| formula | symmetry | method | result |
|---|---|---|---|
| BiCl₆CrK | C2/c | r2SCAN+U+rVV10 | quadrupole coupling size (Bi) 118 MHz; highest NQR line (Bi) 19.6 MHz; field gradient Vzz (Cr) -7.59 ×10²¹ V/m²; field gradient's asymmetry (Cr) 0.03; quadrupole coupling size (Cr) 27.5 MHz; highest NQR line (Cr) 13.8 MHz |
| GdKO₆RaW | F4̄3m | r2SCAN | quadrupole coupling size (O) 0.725 MHz; highest NQR line (O) 0.210 MHz |
| Tl2MnGaO6 | P1 | r2SCAN | quadrupole coupling size (Ga) 21.0 MHz; highest NQR line (Ga) 10.5 MHz |
| BClF₄O₂ | Cc | r2SCAN+rVV10 | quadrupole coupling size (Cl) 38.5 MHz; highest NQR line (Cl) 19.4 MHz |
| K3ScZr2S6 | C2/m | r2SCAN | quadrupole coupling size (Zr) 4.37 MHz; highest NQR line (Zr) 1.31 MHz |
| CuMgSbSe₃ | P2₁/m | r2SCAN | quadrupole coupling size (Mg) 11.5 MHz; highest NQR line (Mg) 3.43 MHz; field gradient Vzz (Sb) -15.5 ×10²¹ V/m²; field gradient's asymmetry (Sb) 0.23; quadrupole coupling size (Sb) 203 MHz; highest NQR line (Sb) 60.4 MHz |
| NiRuZnZr | Pmmm | r2SCAN | quadrupole coupling size (Ni) 11.7 MHz; highest NQR line (Ni) 6.46 MHz; field gradient Vzz (Ru) -9.71 ×10²¹ V/m²; field gradient's asymmetry (Ru) 0.38; quadrupole coupling size (Ru) 108 MHz; highest NQR line (Ru) 31.5 MHz |
| La₂LiO₆Pt | P2₁/c | r2SCAN | quadrupole coupling size (La) 46.3 MHz; highest NQR line (La) 9.41 MHz |
| Co₂Hf₂Ni₅ | C2/m | r2SCAN | quadrupole coupling size (Co) 18.0 MHz; highest NQR line (Co) 3.55 MHz |
| CaO₄S | Pmn2₁ | r2SCAN | quadrupole coupling size (S) 0.844 MHz; highest NQR line (S) 0.451 MHz |
| Al₄CuPdSc₂ | Amm2 | r2SCAN | quadrupole coupling size (Cu) 14.9 MHz; highest NQR line (Cu) 7.55 MHz |
| ScZn11Ge | C2/m | r2SCAN | quadrupole coupling size (Ge) 10.1 MHz; highest NQR line (Ge) 1.65 MHz |
| Y3Mg3Pd2Cu | P-62m | r2SCAN | quadrupole coupling size (Cu) 2.28 MHz; highest NQR line (Cu) 1.14 MHz |
| Sr3CoRuO6 | C2/c | r2SCAN+U | quadrupole coupling size (Ru) 133 MHz; highest NQR line (Ru) 39.5 MHz |
| Na₂O₂Pt | Immm | r2SCAN | quadrupole coupling size (O) 6.44 MHz; highest NQR line (O) 1.82 MHz |
| Ag3Zn2Ga | Cmcm | r2SCAN | quadrupole coupling size (Ga) 6.60 MHz; highest NQR line (Ga) 3.56 MHz |
| MgPd4Zn2Sn | P4/mmm | r2SCAN | quadrupole coupling size (Pd) 22.5 MHz; highest NQR line (Pd) 6.63 MHz; field gradient Vzz (Sn) 1.29 ×10²¹ V/m²; field gradient's asymmetry (Sn) 0.00 |
| CsK3Zn2H8 | P-3m1 | r2SCAN | quadrupole coupling size (Zn) 0.487 MHz; highest NQR line (Zn) 0.146 MHz |
| Au₇Ba₂Bi | P4̄m2 | r2SCAN | quadrupole coupling size (Bi) 544 MHz; highest NQR line (Bi) 90.7 MHz |
| In₄Mg₃Sc | I4/mmm | r2SCAN | quadrupole coupling size (In) 118 MHz; highest NQR line (In) 18.1 MHz |
| Cs₂K₂NaO₆Re | C2/m | r2SCAN | quadrupole coupling size (K) 5.82 MHz; highest NQR line (K) 3.09 MHz; field gradient Vzz (Na) 3.01 ×10²¹ V/m²; field gradient's asymmetry (Na) 0.75; quadrupole coupling size (Na) 7.57 MHz; highest NQR line (Na) 4.12 MHz |
| GeInN₂Sc₄ | P6̄m2 | r2SCAN | quadrupole coupling size (Ge) 113 MHz; highest NQR line (Ge) 18.8 MHz; field gradient Vzz (N) 0.24 ×10²¹ V/m²; field gradient's asymmetry (N) 0.00; quadrupole coupling size (N) 0.119 MHz; highest NQR line (N) 0.089 MHz |
| Ca₂Al₂SnSi₆O₁₈(OH)₂·2H₂O | P2₁/c | r2SCAN | quadrupole coupling size (Al) 3.22 MHz; highest NQR line (Al) 0.910 MHz; field gradient Vzz (Sn) -6.64 ×10²¹ V/m²; field gradient's asymmetry (Sn) 0.74 |
| SrNi5Sb2 | Immm | r2SCAN | quadrupole coupling size (Sb) 129 MHz; highest NQR line (Sb) 35.5 MHz |
| Ba₂Bi₂Sr | P3̄m1 | r2SCAN+rVV10 | quadrupole coupling size (Sr) 25.1 MHz; highest NQR line (Sr) 4.18 MHz; field gradient Vzz (Bi) -5.71 ×10²¹ V/m²; field gradient's asymmetry (Bi) 0.00; quadrupole coupling size (Bi) 58.2 MHz; highest NQR line (Bi) 9.71 MHz |
| Ba₃CoO₉Ru₂ | Cmcm | r2SCAN+U | quadrupole coupling size (Ru) 10.1 MHz; highest NQR line (Ru) 2.97 MHz |
| C₂H₁₀GaN | C2/c | r2SCAN+rVV10 | quadrupole coupling size (Ga) 76.0 MHz; highest NQR line (Ga) 38.1 MHz |
| B₄Mn₂V | Immm | r2SCAN | quadrupole coupling size (Mn) 7.42 MHz; highest NQR line (Mn) 2.11 MHz |
| CoLa₂Mg₄Pd | Amm2 | r2SCAN | quadrupole coupling size (Pd) 210 MHz; highest NQR line (Pd) 60.2 MHz |
| CrInO₆W | P3̄1c | r2SCAN+U | quadrupole coupling size (O) 2.90 MHz; highest NQR line (O) 0.777 MHz |
| CrSSb | P2₁3 | r2SCAN | quadrupole coupling size (Sb) 757 MHz; highest NQR line (Sb) 227 MHz; field gradient Vzz (S) 7.30 ×10²¹ V/m²; field gradient's asymmetry (S) 0.00; quadrupole coupling size (S) 12.3 MHz; highest NQR line (S) 6.13 MHz |
| Ca₂CuLaSe₄ | Cmcm | r2SCAN+rVV10 | quadrupole coupling size (La) 45.9 MHz; highest NQR line (La) 9.49 MHz; field gradient Vzz (Cu) 1.76 ×10²¹ V/m²; field gradient's asymmetry (Cu) 0.49; quadrupole coupling size (Cu) 9.38 MHz; highest NQR line (Cu) 4.88 MHz |